B at the symmetric Σ3 (111)[1-10] tilt GB in body-centered cubic Mo, interstitial, 5.82 solute atoms/nm² by r2SCAN → shortest B-Mo distance 2.16 Å, Bader charge of the B solute -0.87 e, expansion normal to the boundary, relative to the clean one 0.34 Å
α-Al2O3, N_{O}–H_{i} pair, charge +1, spin 1/2, about C1 symmetry, nucleus: Al with 5 O at 1.78 to 1.99 Å and 1 N at 2.22 Å, 2.22 Å from the atom with the most spin by HSE06 (remark: the isotropic part lacks core polarization) → principal ²⁷Al hyperfine value (smallest in size) -12.4 MHz, principal ²⁷Al hyperfine value (middle in size) -19.8 MHz, principal ²⁷Al hyperfine value (largest in size) -20.1 MHz
In-Ga-Zn oxide (amorphous, 4:2:3 metal atomic ratio), Zn atom (bonded to 4 O; 2.37 Å from the defect) at interstitial H (charge +1; as a hydroxyl; nearest metals Zn at 2.4 Å, In at 2.4 Å, In at 2.7 Å, In at 2.8 Å and In at 3.0 Å) by LAK on r2SCAN geometries (remark: such values missed their lab check; a learned potential made the glass) → quadrupole coupling C_Q of ⁶⁷Zn 28.8 MHz
α-cristobalite SiO2(101) with 4.9 single silanols per nm², reaction O-Sn(NMe2)3* + O3 → O-Sn(NMe2)2(NMeCH2-OOOH)* (oxidant's insertion; following O-H* + Sn(NMe2)4 → O-Sn(NMe2)3* + HNMe2; the grafted Sn is bonded to one O of the surface), 1.63 nm² cell by HSE06-D3(BJ)//r2SCAN+rVV10 (remark: not checked against measurements; a higher saddle may lie on the way; a lower path may exist; one determinant describes ozone poorly) → transition-state energy (relative to the separated reactants) -0.31 eV, reverse barrier (from an intermediate) 2.29 eV
O-vacancy defect in an a-In-Zn-O film composition of In:Zn = 1:1 (atomic), structure 1, 162 atoms per cell by r2SCAN + transition-state theory (remark: a learned potential made the glass; not checked against measurements; corrected for the glass's own relaxation) → activation energy of the defect's diffusivity (charge +2, 100 to 400 °C) 0.97 eV, log10 of the diffusivity's Arrhenius prefactor in cm²/s (charge +2, 100 to 400 °C) -2.2
(110)-oriented tungsten with 3.5 × 10¹⁴ hydrogen atoms/cm² added to its bare surface, recoil ejection of H from the surface, H recoil perpendicular to and away from the surface, outermost site, 3 H–W surface bonds, cell area 0.85 nm², 0 K by r2SCAN molecular dynamics (remark: not checked against measurements) → outward kinetic energy left to the H once it has escaped (estimated after a recoil of 3.352 eV) 0.08 eV, outward kinetic energy left to the H once it has escaped (estimated after a recoil of 4.821 eV) 1.57 eV
the gas-phase dissociative ionization e⁻ + TiF4(thf) → TiF3(thf)⁺ + F + 2 e⁻, thf: tetrahydrofuran by B2GP-PLYP-D3(BJ)//ωB97X-D3(BJ) (remark: not checked against measurements) → thermochemical threshold energy at 0 K 12.00 eV
Ag in place of one Co atom 0.9 Å below the Co/Si-terminated CoSi(100) surface, Ag relaxes off the site by BEEF-vdW on rescaled rev-vdW-DF2 geometries (remark: the same calculation in rev-vdW-DF2 missed its lab check on pure metals; the clean slab may be magnetic) → substitution energy (Ag taken from solid Ag, Co returned to ferromagnetic solid Co) 1.33 eV
the reaction RuCp2(g) + chd(g) → Ru(s) + C6H6(g) + 2 CpH(g), chd: 1,3-cyclohexadiene by rev-vdW-DF2 (remark: this method missed its lab check, putting depositions too far uphill) → electronic reaction energy -0.16 eV, reaction free energy with each gas at 1 bar (200 °C) -1.07 eV, reaction free energy with each gas at 1 bar (300 °C) -1.25 eV, reaction free energy with each gas at 1 bar (400 °C) -1.42 eV
a-SiC:H with 42 at.% H (modeled as Si40C44H60), one CO2 molecule, most stable site in a single supercell, center 2.87 Å from the nearest unperturbed host atom, shortest guest–host distance d(O–H) = 2.44 Å by rev-vdW-DF2 on r2SCAN+rVV10 geometries (remark: not checked against measurements; the glass is a bond-switching model; for the intact gas, which may also react with the glass) → solution energy (from the free gas, negative if bound) -0.40 eV
polar orthorhombic (Pca21) HfO2, (011) film at +3% biaxial strain, uniform polarization reversal with oxygen crossing the cation planes, through Pbcm by r2SCAN+rVV10 → mean travel of the anions relative to the cations 0.773 Å, effective charge of an anion over its travel -2.07 e
bare rutile TiO2(110), ordered monolayer of the thiol C18H38S (R-SH → RS* + H*, R = octadecyl, H* on a surface anion), areal density 3.49 nm⁻², 2-molecule supercell by r2SCAN+rVV10 on rev-vdW-DF2 geometries (remark: this kind of calculation missed its lab check; sensitive to the slab's thickness; such changes were mostly too negative; protons moved, so the layer isn't quite the equation's product) → change in work function on coating (the step in the vacuum level, with no band bending) -1.13 eV
amorphous indium gallium oxide with an atomic In:Ga ratio of 1:5, O atom (neighbours Ga at 1.89 Å (which has 5 O), Ga at 2.04 Å (6 O), Ga at 2.08 Å (5 O), In at 2.09 Å (5 O); 2.72 Å from the defect) at an O vacancy (charge +1; the missing O was bonded to 2 In and 2 Ga; nearest metals Ga at 2.1 Å, In at 2.2 Å, In at 2.2 Å, Ga at 2.6 Å and Ga at 3.1 Å) by r2SCAN (remark: a learned potential made the glass; this form is never the stable one in HSE06) → net s spin on the atom (in its PAW sphere) 0.006 electrons, net p spin on the atom (in its PAW sphere) 0.052 electrons
elementary step CH3CHC(O)CHCHCHCH* + O* → CH3CHC(O)CHCHCHC* + OH* on Ir(111) by rev-vdW-DF2 → C-H distance in the transition state (breaking bond) 1.39 Å, H-O distance in the transition state (forming bond) 1.25 Å, magnitude of the transition state's imaginary frequency (rigid slab) 1589 cm-1, net Bader charge on the adsorbate in the transition state -1.23 e, zero-point correction to the forward barrier -0.16 eV
amorphous InGaZnO4 (cooled at 3 K/ps), Zn atom (neighbours O at 1.96, 2.09 and 2.18 Å; H at 1.54 Å; nearest metal Ga at 3.07 Å; 1.54 Å from the defect) at interstitial H (charge -1; as H on metal; nearest metals Zn at 1.5 Å, Ga at 2.5 Å, Ga at 2.7 Å, In at 2.9 Å and Ga at 3.0 Å) by r2SCAN (remark: such values missed their lab check; a learned potential made the glass; usually not the lowest form at this charge; includes a lasting rearrangement of the glass) → quadrupole coupling C_Q of ⁶⁷Zn -36.1 MHz, field-gradient asymmetry η 0.67
gas-phase electron-impact dissociative ionization e + AsH2(SiH3) → AsH2⁺ + SiH3 + 2e by B2GP-PLYP-D3(BJ)//ωB97X-D3(BJ) (remark: not checked against measurements) → thermochemical threshold energy at 0 K 12.07 eV
an isolated pair of neutral K and Ta atoms, lowest electronic state found, classical scattering by the repulsive part of the potential, Ta striking K at rest, by laboratory energy by scalar-relativistic r2SCAN (remark: not checked against measurements) → nuclear stopping cross section (at 563 eV) 709 eV Å², nuclear stopping cross section (at 1688 eV) 1300 eV Å², nuclear stopping cross section (at 5628 eV) 2330 eV Å², nuclear stopping cross section (at 16884 eV) 3630 eV Å²
acac ligand loss from Al(CH3CH(CH2)CH3)2(acac)* to give Al(CH3CH(CH2)CH3)2* and acac* on the Al/Sc termination of Al3Sc(111), acac: acetylacetonate by harmonic transition-state theory on optB88-vdW//rev-vdW-DF2 (remark: the same calculation in rev-vdW-DF2 missed its lab check on barriers; DFT didn't follow the whole path) → log10 of the forward rate constant in s⁻¹ (200 °C) 9.7, log10 of the forward rate constant in s⁻¹ (300 °C) 10.4, log10 of the forward rate constant in s⁻¹ (400 °C) 10.9, log10 of the backward rate constant in s⁻¹ (300 °C, per site at unit coverages) 6.6, log10 of the reaction probability per collision from the gas (300 °C) 0.0
clean TiN(100), inhibitor layer of diethyl disulfide (bound by Et2S2 → 2 C2H5S*), slab cell with a surface area of 1.78 nm² by optB88-vdW//r2SCAN+rVV10 (remark: r2SCAN+rVV10 missed its lab check on layers' densities and losses; its electronic state is in doubt) → saturation coverage (until sites run out or further molecules gain over 1.3 eV less than the first) 2.8 molecules per nm²
2H polytype of MoSe2 (P63/mmc) with nitrogen replacing 6.25% of the selenium (2.0×10²¹ dopant atoms per cm³), bulk layered structure, periodically repeated neutral impurities, r2SCAN+rVV10 lattice of the pure host, spin-orbit coupling not included by HSE06 on r2SCAN+rVV10 geometries (remark: not checked against measurements; its carriers are neither clearly free nor bound) → shift on doping of the lowest level into which the conduction band edge splits 0.091 eV, spectral weight of the lowest level into which the conduction band edge splits 45 %, shift on doping of the second-lowest level into which the conduction band edge splits 0.248 eV, spectral weight of the second-lowest level into which the conduction band edge splits 18 %, shift on doping of the third-lowest level into which the conduction band edge splits 0.403 eV, spectral weight of the third-lowest level into which the conduction band edge splits 15 %
gas-phase reaction Mg(tBu)2 → MgH(tBu) + Me2C=CH2 by ωB97M-V//PBE0-D3(BJ) (remark: not checked against measurements) → activation enthalpy at 298 K (one step) 136.8 kJ/mol, Gibbs energy of activation at 298 K and 1 bar (one step) 133 kJ/mol, Gibbs energy of activation at 500 K and 1 bar (one step) 130 kJ/mol, Gibbs energy of activation at 700 K and 1 bar (one step) 127 kJ/mol
IrBr(CO) → IrBr + CO (gas phase) by r2SCAN-D4//ωB97X-D3(BJ) (remark: not checked against measurements) → bond dissociation energy at 0 K 2.90 eV
gaseous MoCp(CO)3, name: tricarbonyl(cyclopentadienyl)molybdenum by PBE0-D3(BJ)//ωB97X-D3(BJ) (remark: not checked against measurements) → vertical electron affinity 2.12 eV, adiabatic electron affinity 2.50 eV, anion vertical detachment energy 2.83 eV
aq. reaction producing SiH3(CH3) + SiH2F(OH) from SiH2(CH3)(SiH2OH) + HF, 1 molar in pure water, molecules treated as undissociated, explicit solvent omitted by ωB97M-V/C-PCM//B3LYP-D4 (remark: checked against only a few measurements) → Gibbs energy of reaction at 25 °C -158.3 kJ/mol